| Crystal | Case | Theory | Remark | Shortest adsorbate–surface O–Ti distance [Å] |
|---|---|---|---|---|
| O2 on TiN(111) terminated by a complete O layer in the following N positions, with H on one third of the O | coverage 1.08 per nm², intact | vdW-DF2 | an idealized termination; at best metastable, as a reacted form is lower in r2SCAN+rVV10; a bond of the surface opens | 1.85 |